Calculated properties

Calculations on Mn₃Ni₂PdAs₃ (Imm2) with DFT-r2SCAN yield a shear elastic modulus of 34 GPa and a modulus of elasticity in tension of 93 GPa.